Computed values

compound & symmetry & case & functional & result \\
\hline
monoclinic Cu$_{2}$GeS$_{3}$ & - & +1.5% biaxial strain in the (001) plane & DFT (PBEsol) & ΔE vs. the undeformed cell 4.209 meV atom⁻¹; mean in-plane stress σ$_{∥}$ (positive = tensile) 2.445 GPa \\
KZrF$_{5}$ & Immm & -1.5% biaxial strain in the (001) plane & DFT (PBEsol) & ΔE vs. the undeformed cell 3.150 meV atom⁻¹; mean in-plane stress σ$_{∥}$ (positive = tensile) -1.745 GPa \\
HfSnO4 & Cmmm & at 6 GPa & r2SCAN meta-GGA & a 6.698 Å; unit-cell edge length b 6.751 Å; unit cell dimension c 3.180 Å; D$_{calc}$ 8.341 g/cm3; avg. NN distance r$_{NN}$ 2.050 Å; shortest center-to-vertex distance in the Sn coordination polyhedron 2.041 Å \\
Cd$_{2}$SeS & P3m1 & - & SG4 & volume 26 Å^3/atom \\